First-principles data

formula	system	method	remark	lattice constant along the armchair axis [Å]	lattice constant along the zigzag axis [Å]	thickness between its outer atomic planes [Å]	polar displacement of the metals along the armchair axis [Å]	electrostatic potential step (vacuum above minus below) [V]
an SnS-type monolayer of SiGeS2 (Si and S above, Ge and S below)	relaxed from a polar start	DFT-LDA	not checked against measurements; another form is lower than the polar one	4.315	3.441	2.48	0.560	-0.594